Calculated properties

formula  space group  case  method  remark  result
orthorhombic IrAsO₂F₆  Cmmm, no. 65  -  rev-vdW-DF2  -  formation energy -1.23 eV/atom
rhombohedral Sc₂MnMoO₆  R3, no. 146  -  BEEF-vdW  -  density of states within about 0.2 eV of the Fermi level 0.387 states/eV per atom; spin polarisation near the Fermi level 99.99 %; largest spin moment on one atom 4.313 μB
trigonal VPt₃Se₆Te₂  P3m1, no. 156  uniaxial strain ∥ [112̄0]: +1%  SCAN+rVV10  -  spin polarisation near the Fermi level 42.77 %; largest spin moment on one atom 1.864 μB
monoclinic Rb₂HgSe₂  C2/m, no. 12  lattice parameters set to Cs₂HgSe₂ values  r2SCAN  -  hole mass (harmonic mean over directions) 1.251 m_e
triclinic Li₂HPS₄  P1, no. 1  -  HSE06  -  theoretical smallest direct gap 3.776 eV
Co3Ni2  P4/mmm  +0.75% biaxial strain in the (110) plane  r2SCAN  -  density of states within about 0.2 eV of the Fermi level 0.758 states/eV per atom; spin polarisation near the Fermi level -63.19 %; largest spin moment on one atom 1.925 μB
orthorhombic BaCa₃S₄  Cmmm, no. 65  -  r2SCAN  -  shear modulus (Hill average) 35.93 GPa; Young's modulus (Hill average) 88.76 GPa; Poisson's ratio (Hill average) 0.235; longitudinal speed of sound in a polycrystal 5.771 km/s; transverse speed of sound in a polycrystal 3.396 km/s
Co5Pd2  Immm  no spin  GAM  doubtful: it includes the strain energy of another functional's geometry  energy relative to the ferromagnetic start 609.3 meV per Co atom
monoclinic MgRh₆Pt  C2/m, no. 12  -  PET-OMat-S (machine-learned potential)  -  shear modulus (Hill average) 110.6 GPa; Young's modulus (Hill average) 281.6 GPa; Poisson's ratio (Hill average) 0.273; longitudinal speed of sound in a polycrystal 5.428 km/s; transverse speed of sound in a polycrystal 3.035 km/s; elastic Debye temperature 412.9 K
Sc6S2Se2Te5  C2/m  at 1 GPa  LDA  -  theoretical band gap 0.38 eV
tetragonal YZn₂Sn₂  P4/nmm, no. 129  -  r2SCAN  -  lowest optical phonon at the zone centre (negative if imaginary) -56.72 cm⁻¹
Mg3MoO6  R3  -  optB88-vdW  -  volume 10.8 Å³/atom